[MS-PBEl] Ga2BAs3 (I-4m2), (100) surface, 9.4 Å film: ionization potential = 4.6 eV
[HSE06] Ni₅Sb₂ (#2): density of states within about 0.4 eV of the Fermi level = 0.467 states/eV per atom
[HSE06+D3(BJ)] 2H-MoSe2 (P63/mmc), V substituting for Mo, 12.5% V: theoretical gap between filled and empty levels = 0.000 eV
[optPBE-vdW] PtSc₆P₂Se₃ (#2), neutral Se vacancy (site 2 of 2), 36-atom host supercell, chemical potentials taken from the elemental phases (remark: doubtful: it includes the strain energy of another functional's geometry): formation energy = 4.1 eV
[HSE06] Bi₂Sc₂Sb₂Te₉, neutral Te vacancy (site 3 of 9) in a sheet, 30-atom supercell (remark: doubtful): ionization potential = 4.9 eV
[MGGAC] Cu₄AgLa₂Ge₃ (#115): density of states within about 0.4 eV of the Fermi level = 0.373 states/eV per atom
[LDA] B2 TiRu (Pm-3m): density of states within about 0.4 eV of the Fermi level = 0.318 states/eV per atom
[PET-OMat-S (machine-learned potential)] Ag₈Sc (#139): volume = 18 Å³ per atom
[r2SCAN] InTi₃N (#166), N-site Se, 1-in-7 replacement: lattice constant a = 6.024 Å, lattice constant c = 7.369 Å, mean distance from the doped site to its 6 nearest neighbours = 2.432 Å, change in volume per atom = 5.529 %
[BEEF-vdW] AuPdPt₄ (#123), neutral Au vacancy, 24-atom supercell: density of states within about 0.4 eV of the Fermi level = 1.496 states/eV per atom
[HSE06] ordered GaP₀.₄As₀.₄Sb₀.₂ (#5) (remark: doubtful: it includes the strain energy of another functional's geometry): formation energy = -0.4 eV per atom
[LDA] Al₇Cu₂Y₂Ca (#166), Al-site Ga (6-fold site), 1-in-28 replacement (remark: doubtful: it includes the strain energy of another functional's geometry): substitution energy = -0.1 eV
[PBEsol] Al₃CuRu (#107), (110)-oriented surface, 6.6 Å slab (remark: doubtful): density of states within about 0.2 eV of the Fermi level = 0.394 states/eV per atom
[r²SCAN+rVV10] Cr₂Ta₂O₁₁ (#166), free-standing 2D crystal, thickness 1 layer: cleavage energy = 0.4 J/m²
[r2SCAN] Y3ScGa2Se6 (Cm): volume = 24 Å³ per atom
[PBEsol] Hf3Se4 (C2/m): density of states within about 0.2 eV of the Fermi level = 0.486 states/eV per atom, shear modulus (Hill average) = 43.42 GPa, Young's modulus (Hill average) = 112.0 GPa, Poisson's ratio (Hill average) = 0.289, longitudinal speed of sound in a polycrystal = 3.921 km/s, transverse speed of sound in a polycrystal = 2.134 km/s
[PBEsol] ZnGa3Al12 (P4/mmm), Cd substituting for Al (site 3 of 5), 1 in 24: density of states within about 0.4 eV of the Fermi level = 0.367 states/eV per atom
[r²SCAN+D3(BJ)] NbZrTe₄ (#12): volume = 29 Å³ per atom
[LDA] InSnSe3 (P-1), neutral Sn interstitial, 30-atom cell, from the pure elements (remark: doubtful: it includes the strain energy of another functional's geometry): formation energy = -0.8 eV
[r²SCAN+rVV10] ZrHf₂S₄Se₂, Zr-site vanadium in a sheet, 1-in-4 replacement: net spin moment of the cell = 1 μB, largest spin moment on one atom = 1.078 μB
[HSE06] Be₂MgS₃ (#9): shortest distance between two atoms = 2.092 Å
[HSE06] V₃Ti₅N₂ (#139) (remark: doubtful: the cell and its end members may not have kept one structure): energy of mixing from Ti4N and V4N in the Pm-3m structure = -46.99 meV/atom
[PET-OMat-S (machine-learned potential)] tungsten diarsenide (WAs₂) (#36): shear modulus (Hill average) = 92.82 GPa, Young's modulus (Hill average) = 229.7 GPa, Poisson's ratio (Hill average) = 0.237, longitudinal speed of sound in a polycrystal = 5.043 km/s, transverse speed of sound in a polycrystal = 2.959 km/s, elastic Debye temperature = 376.7 K
[HISS+SOC] CaLa2Pt2 (P4/mbm): density of states within about 0.2 eV of the Fermi level = 0.672 states/eV per atom
[PBEsol] AlGa₂Pt₂ (#164), Ga-site Si, 1-in-18 replacement: substitution energy = 0.3 eV
[PBEsol+DMFT] PtMn₂Cr (#123), neutral Pt vacancy, 32-atom supercell: largest lasting moment of a d shell in the paramagnet = 4.101 μB, largest instantaneous moment of a d shell = 4.232 μB
[MACE-MPA-0 (machine-learned potential)] Pt₃Co (#166), (11-20)-oriented surface, 13.6 Å slab: surface energy = 2.2 J/m²
[HSE06] AgK₃H₄ (#44): mean electron effective mass = 0.70 electron masses
[vdW-DF2] Al₃CuNi, (11-20)-oriented slab, ≈8-Å-thick layer: theoretical band gap = 0.0 eV
[r²SCAN+rVV10] MoTaS₃Te (#10): mean spacing of the layers = 6.553 Å
[r²SCAN+D3(BJ)] AlMg₄Ca₅ (#123): density of states within about 0.4 eV of the Fermi level = 0.693 states/eV per atom
[r2SCAN] HgCu₂SiS₂Se₂ (#5), Si-site vanadium, 1-in-4 replacement: lattice constant a = 11.94 Å, lattice constant b = 5.616 Å, lattice constant c = 5.623 Å, mean distance from the doped site to its 4 nearest neighbours = 2.300 Å, change in volume per atom = 0.682 %